First-principles data

PbCaAg$_2$Cl$_6$ (R3, rhombohedral) was studied in HSE06 hybrid DFT, where its calculated electronic band gap equals 4.42 eV. PtNbGe (P6$_3$mc, hexagonal) was studied in DFT-LDA, where its E$_f$ equals -0.50 eV/atom. Within vdW-DF2, SnY$_4$N$_2$S (P$\bar{6}$m2, hexagonal) is found to have a N(E) within ~0.2 eV of E$_F$ of 0.347 states/eV per atom. Within CAM-B3LYP, FeLaF$_6$ (Fm$\bar{3}$m, cubic) (+1.6% biaxial strain in the (110) plane) (remark: without LO-TO splitting) is found to have a top zone-centre optical mode of 604 cm-1. magnesium selenide (P4$_2$/mnm, tetragonal) (+1.6% biaxial strain in the (100) plane) was studied in GW (G0W0@HSE06), where its calculated E$_g$^dir equals 4.425 eV. When unstrained MgSe (zinc blende, F-43m) is measured, the band gap is 4.05 eV (300 K). Within r2SCAN meta-GGA, B2NP (P-4m2) (-1% uniaxial strain along [001]) is found to have a strain energy per atom of 1.373 meV per atom and an axial stress under uniaxial loading (tensile positive) of -4.761 GPa. Within optB88-vdW, HgSb2Se2Cl2 (C2/m) is found to have an E$_f$ of -0.62 eV/atom. GeAs2Te4 (R-3m) (-3.6% uniaxial strain along [1-100]) was studied in r²SCAN+rVV10 (remark: without LO-TO splitting), where its top zone-centre optical mode equals 205 cm-1. Within DFT (PBEsol), gamma′-tetranickel nitride (-2.4% biaxial strain in the (001) plane) is found to have a N(E) within ~0.2 eV of E$_F$ of 1.585 states/eV per atom, a spin polarization ratio near the Fermi energy of -39.53 %, a largest atomic spin magnetic moment of 0.624 μB, a strain energy per atom of 17.37 meV per atom and an average in-plane stress (σ$_{xx}$ + σ$_{yy}$)/2 (tensile > 0) of -12.42 GPa. Al$_8$NiCo$_3$ (Pm$\bar{3}$m, cubic) was studied in DFT (PBEsol), where its E$_f$ equals -0.32 eV/atom. Within r2SCAN meta-GGA, Mn2RhB2 (Cmmm) (+4.5% shear strain between [010] and [001]) (remark: without LO-TO splitting) is found to have a top zone-centre optical mode of 788 cm-1. Within DFT (PBEsol), Zn$_3$CdO$_4$ (R3m, rhombohedral) (at 3 GPa) (remark: without LO-TO splitting) is found to have a top zone-centre optical mode of 578 cm-1. Mg$_2$BaO$_3$ (Immm, orthorhombic) (at 8 GPa) was studied in r2SCAN meta-GGA (remark: without LO-TO splitting), where its top zone-centre optical mode equals 586 cm-1. MgScCu2Ag2 (Imm2) was studied in HSE06 hybrid DFT, where its E$_f$ equals -0.14 eV/atom. LaPtNiZn (R3m) was studied in r2SCAN meta-GGA, where its E$_f$ equals -0.69 eV/atom. Within CHGNet 0.3.0 (machine-learned potential), B2 NiAl (Pm-3m) (+3% shear strain between [110] and [001]) is found to have a strain energy per atom of 1.654 meV per atom and a shear stress σ$_s$ of 1.626 GPa. In3P2As (P63mc) was studied in TM (remark: doubtful: it includes the strain energy of another functional's geometry), where its E$_f$ equals -0.16 eV/atom. Ca$_3$SrSe$_4$ (Pm$\bar{3}$m, cubic) was studied in DFT (PBEsol), where its VRH shear modulus G equals 32.99 GPa, its Hill-averaged Young's modulus equals 81.21 GPa, its highest Γ-point phonon frequency of the simulation cell equals 187.6 cm-1, its mixing energy relative to SrSe and CaSe in the Fm$\bar{3}$m structure equals 20.54 meV per atom, its Poisson's ratio ν$_H$ in the Hill approximation equals 0.231 and its longitudinal sound velocity v$_l$ (polycrystalline) equals 4.791 km s⁻¹. NiRhW$_2$ (Pmm2, orthorhombic) was studied in MACE-MPA-0 (machine-learned potential), where its E$_f$ equals -0.05 eV/atom. Within PBEsol+SOC, NiC$_2$N$_2$SeS (Cm, monoclinic) is found to have a largest atomic spin magnetic moment of 1.260 μB and a maximum on-site orbital magnetic moment (absolute value) of 0.101 μB. Within HSE06 hybrid DFT, GaInB$_2$P$_4$ (Amm2, orthorhombic) is found to have an E$_f$ of -0.10 eV/atom. Hg$_2$Mg$_2$Se$_3$Te (R3m, rhombohedral) (+2% biaxial strain in the (11-20) plane) was studied in r2SCAN meta-GGA, where its strain energy per atom equals 5.327 meV per atom and its average in-plane stress (σ$_{xx}$ + σ$_{yy}$)/2 (tensile > 0) equals 1.443 GPa. Within MACE-MPA-0 (machine-learned potential), CuPd$_2$Zn (Fm$\bar{3}$m, cubic) (on the lattice of MgPd2Cu) is found to have a lowest zone-centre optic mode frequency (negative when imaginary) of 117.0 cm-1. Within DFT (PBEsol), Ag$_2$NaCl$_3$ (I4/mmm, tetragonal) is found to have a mean atomic volume of 20.6 A^3/atom. Within PET-OMAD-S (machine-learned potential), Al$_2$GaInP$_4$ (P$\bar{4}$m2, tetragonal) is found to have an E$_f$ of -0.42 eV/atom. Cu$_2$SrO$_3$ (Pmmn, orthorhombic) (-0.5% uniaxial strain along [001]) was studied in DFT (PBEsol), where its mean atomic volume equals 13.0 A^3/atom. AuLiO$_2$ (Cmcm, orthorhombic) was studied in DFT (PBEsol) (remark: doubtful), where its direction-averaged hole mass m$_h$ (harmonic mean) equals 1.900 m_e. lanthanum orthoantimonate (I4$_1$/a, tetragonal) was studied in MS-B86bl, where its E$_f$ equals -2.23 eV/atom. Ga5AlP6 (C222) was studied in DFT (PBEsol), where its calculated E$_g$^dir equals 1.502 eV. palladium selenite (P2$_1$/m, monoclinic) was studied in r2SCAN meta-GGA, where its calculated E$_g$^dir equals 1.649 eV. HfSn$_2$S$_3$Se$_3$ (P3m1, trigonal) was studied in rVV10 (remark: without LO-TO splitting), where its top zone-centre optical mode equals 306 cm-1. Within HSE06 hybrid DFT, Ga$_5$FeHf (P4/mmm, tetragonal) (-3.6% uniaxial strain along [100]) is found to have a lowest zone-centre optic mode frequency (negative when imaginary) of 97.97 cm-1.